DFT results

crystal; space group; theory; result
Ag₂In₂Sn; P4/mbm; MACE-MPA-0 (machine-learned potential); "single-crystal elastic constant C44 8.45 GPa; VRH Poisson's ratio 0.423; longitudinal wave velocity of the polycrystalline aggregate 2.689 km s⁻¹; polycrystalline shear wave velocity 0.981 km s⁻¹; Debye characteristic temperature from elastic data 116.4 K"
Ca₂ScPd₄Ge₃; P4̄m2; MACE-MPA-0 (machine-learned potential); "single-crystal elastic constant C44 24.28 GPa; VRH Poisson's ratio 0.367"
RuNi₃Al₄; P4/mmm; PET-OMat-S (machine-learned potential); "single-crystal elastic constant C44 109.3 GPa; VRH Poisson's ratio 0.286; longitudinal wave velocity of the polycrystalline aggregate 6.534 km s⁻¹; polycrystalline shear wave velocity 3.577 km s⁻¹; Debye characteristic temperature from elastic data 512.2 K"
MnFe₄; I4/mmm; MEAM (force field); "single-crystal elastic constant C44 110.9 GPa; VRH Poisson's ratio 0.290; longitudinal wave velocity of the polycrystalline aggregate 5.866 km s⁻¹; polycrystalline shear wave velocity 3.192 km s⁻¹; Debye characteristic temperature from elastic data 465.2 K"
Zr₆RuSi₂; P6̄2m; PET-MAD-S 1.6 (machine-learned potential); "single-crystal elastic constant C44 66.18 GPa; VRH Poisson's ratio 0.328; longitudinal wave velocity of the polycrystalline aggregate 5.096 km s⁻¹; polycrystalline shear wave velocity 2.578 km s⁻¹; Debye characteristic temperature from elastic data 317.7 K"
HfZn₃Al₃; R3̄m; SevenNet-0 (machine-learned potential); "single-crystal elastic constant C44 24.98 GPa; frequency of the highest optical mode at Γ in the computed cell 279.2 cm^-1; VRH Poisson's ratio 0.335; longitudinal wave velocity of the polycrystalline aggregate 4.491 km s⁻¹; polycrystalline shear wave velocity 2.240 km s⁻¹; Debye characteristic temperature from elastic data 283.7 K"
WRu₅Al₄; P4/mmm; MACE-MPA-0 (machine-learned potential); "single-crystal elastic constant C44 126.0 GPa; VRH Poisson's ratio 0.272; longitudinal wave velocity of the polycrystalline aggregate 6.286 km s⁻¹; polycrystalline shear wave velocity 3.517 km s⁻¹; Debye characteristic temperature from elastic data 484.9 K"
Na₃MoO₃F₃; R3; DFT (PBEsol); "single-crystal elastic constant C44 25.22 GPa; VRH Poisson's ratio 0.279; longitudinal wave velocity of the polycrystalline aggregate 4.847 km s⁻¹; polycrystalline shear wave velocity 2.684 km s⁻¹; Debye characteristic temperature from elastic data 375.3 K"
V₅Cr₄Zn; P4/mmm; MACE-MPA-0 (machine-learned potential); "single-crystal elastic constant C44 59.93 GPa; VRH Poisson's ratio 0.334"
BaNiSn₂; R3̄m; PET-OMat-S (machine-learned potential); "single-crystal elastic constant C44 34.90 GPa; VRH Poisson's ratio 0.240; longitudinal wave velocity of the polycrystalline aggregate 3.681 km s⁻¹; polycrystalline shear wave velocity 2.152 km s⁻¹; Debye characteristic temperature from elastic data 235.1 K"
TiTa₂Mo₆; P3̄1m; PET-MAD-S 1.6 (machine-learned potential); "single-crystal elastic constant C44 92.08 GPa; VRH Poisson's ratio 0.300; longitudinal wave velocity of the polycrystalline aggregate 5.128 km s⁻¹; polycrystalline shear wave velocity 2.741 km s⁻¹; Debye characteristic temperature from elastic data 360.3 K"
TaTiWMo₅; P4₂/mmc; EAM (force field); "single-crystal elastic constant C44 111.0 GPa; frequency of the highest optical mode at Γ in the computed cell 304.4 cm^-1; energy of mixing ΔE_mix (reference states: TaW₂Mo₅ and TaTi₂Mo₅, both in space group P42/mmc) 7.354 meV/atom; VRH Poisson's ratio 0.308; longitudinal wave velocity of the polycrystalline aggregate 5.809 km s⁻¹; polycrystalline shear wave velocity 3.057 km s⁻¹"